Calculated properties

Task: estimate the PET-MAD-S 1.6 (machine-learned potential) result for SrCaPtCu (F$\bar{4}$3m).
Answer: polycrystalline longitudinal elastic wave velocity v$_l$ 3.324 km s⁻¹, transverse elastic wave velocity in the polycrystal 1.755 km s⁻¹ and Debye temperature Θ$_D$ from the average sound velocity 204.5 K

Task: estimate the PBEsol result for Ru$_6$GeSi$_2$ (P$\bar{6}$).
Answer: mean atomic volume 13.5 Å³/atom